Task: estimate the PET-OMat-S+D3(BJ) (machine-learned potential) result for Al3Ga5Se8 (space group P3m1) (+2% equibiaxial strain in (0001), other strain components zero).
Answer: E_strain 6.881 meV atom⁻¹ and average in-plane stress (tensile positive) 2.156 GPa

Task: estimate the PET-OMAD-S+D3(BJ) (machine-learned potential) result for AlGaN2 (space group P3m1) (+2% equibiaxial strain in (0001), other strain components zero).
Answer: E_strain 12.70 meV atom⁻¹ and average in-plane stress (tensile positive) 9.125 GPa

Q: What does PET-MAD-S 1.6+D3(BJ) (machine-learned potential) give for an atomically thin sheet of SbAsN2 (ε_biax = +0.75% in plane)?
A: The E_strain is 0.969 meV atom⁻¹ and the average in-plane stress σ2D (+ tensile, − compressive) is 0.657 N/m.

Task: estimate the Stillinger-Weber (force field) result for Hg5SSe4 (space group R3m) (uniaxial strain ∥ [0001]: -1%).
Answer: E_strain 0.538 meV atom⁻¹ and uniaxial stress (+ tensile, − compressive) -0.624 GPa

Q: What does PET-MAD-S 1.6 (machine-learned potential) give for AlGaCo2 (space group P4/mmm) (+1.6% equibiaxial strain in (100), other strain components zero)?
A: The E_strain is 7.019 meV atom⁻¹ and the average in-plane stress (tensile positive) is 6.018 GPa.

Q: What does PET-OMat-S+D3(BJ) (machine-learned potential) give for SrH4O3 (space group Pmc2_1) ((100) biaxial strain, ε = -0.8%)?
A: The E_strain is 0.299 meV atom⁻¹ and the average in-plane stress (tensile positive) is -0.608 GPa.

Q: What does SevenNet-l3i5+D3(BJ) (machine-learned potential) give for H2O (space group P4_2nm) (uniaxial strain ∥ [001]: +3.6%)?
A: The E_strain is 0.486 meV atom⁻¹ and the uniaxial stress (+ tensile, − compressive) is 0.664 GPa.

Task: estimate the DFT (r2SCAN) result for Si2GeSn (space group Pmm2) (+3% equibiaxial strain in (001), other strain components zero).
Answer: E_strain 21.67 meV atom⁻¹ and average in-plane stress (tensile positive) 4.480 GPa

Task: estimate the PET-OMAD-S (machine-learned potential) result for TiZrPb2O6 (space group P4mm) ((001) biaxial strain, ε = -0.5%).
Answer: E_strain 0.343 meV atom⁻¹ and average in-plane stress (tensile positive) -0.812 GPa

Q: What does PET-OMat-S (machine-learned potential) give for TaNdO4 (space group P2/c) ((010) biaxial strain, ε = -2%)?
A: The E_strain is 10.38 meV atom⁻¹ and the average in-plane stress (tensile positive) is -6.271 GPa.

Task: estimate the SevenNet-l3i5 (machine-learned potential) result for PbGe2SiO8 (space group C2) (+1% uniaxial strain along [100]).
Answer: E_strain 0.096 meV atom⁻¹ and uniaxial stress (+ tensile, − compressive) 0.183 GPa

Q: What does CHGNet 0.3.0 (machine-learned potential) give for CrNb3N4 (space group Imm2) ((010) biaxial strain, ε = -1%)?
A: The E_strain is 3.472 meV atom⁻¹ and the average in-plane stress (tensile positive) is -5.463 GPa.

Task: estimate the rigid-ion Morse (force field) result for TiSrO3 (space group P4mm) ((001) biaxial strain, ε = +1.6%) (remark: doubtful).
Answer: E_strain 4.722 meV atom⁻¹ and average in-plane stress (tensile positive) 3.810 GPa

Task: estimate the DFT-PBEsol result for Hg6SSe2Te3 (space group P3m1) (under +1.8% shear between [0001] and [1-100]).
Answer: E_strain 0.397 meV atom⁻¹ and shear stress 0.220 GPa

Task: estimate the PET-OMat-S (machine-learned potential) result for double perovskite MoMgSr2O6 (space group I4/m) (uniaxial strain ∥ [100]: +2.4%).
Answer: E_strain 3.999 meV atom⁻¹ and uniaxial stress (+ tensile, − compressive) 4.168 GPa

Q: What does MACE-MPA-0 (machine-learned potential) give for ScSi2NbO8 (space group I-4m2) ((001) biaxial strain, ε = +2.4%)?
A: The E_strain is 11.20 meV atom⁻¹ and the average in-plane stress (tensile positive) is 6.451 GPa.

Q: What does DFT-PBEsol give for GeSi2 (space group Cm) (uniaxial strain ∥ [100]: +2%)?
A: The E_strain is 3.614 meV atom⁻¹ and the uniaxial stress (+ tensile, − compressive) is 2.772 GPa.

Task: estimate the PET-OMAD-S+D3(BJ) (machine-learned potential) result for BaS2 (space group C2/c) ((001) biaxial strain, ε = +1%).
Answer: E_strain 0.815 meV atom⁻¹ and average in-plane stress (tensile positive) 0.461 GPa

Task: estimate the DFT-PBEsol result for a sheet of CdSeMoO6 (+1.5% biaxial strain in its plane).
Answer: E_strain 2.187 meV atom⁻¹ and average in-plane stress σ2D (+ tensile, − compressive) 1.885 N/m

Q: What does EAM (force field) give for NiFe5 (space group Cmmm) (uniaxial strain ∥ [100]: +1%)?
A: The E_strain is 0.461 meV atom⁻¹ and the uniaxial stress (+ tensile, − compressive) is 1.312 GPa.

Q: What does MACE-MPA-0 (machine-learned potential) give for Ti2WHfO8 (space group Cm) (uniaxial strain ∥ [010]: +1.5%)?
A: The E_strain is 1.623 meV atom⁻¹ and the uniaxial stress (+ tensile, − compressive) is 2.566 GPa.

Task: estimate the DFT-PBE result for alpha-CdSO4 (uniaxial strain ∥ [001]: -1.5%).
Answer: E_strain 0.725 meV atom⁻¹ and uniaxial stress (+ tensile, − compressive) -0.860 GPa

Q: What does PET-OMat-S (machine-learned potential) give for InScN2 (space group Pm) (uniaxial strain ∥ [100]: +1.5%)?
A: The E_strain is 2.245 meV atom⁻¹ and the uniaxial stress (+ tensile, − compressive) is 3.869 GPa.

Q: What does DFT (LDA) give for GeSiN2O (space group P2_1) ((001) biaxial strain, ε = +1.2%)?
A: The E_strain is 2.780 meV atom⁻¹ and the average in-plane stress (tensile positive) is 3.064 GPa.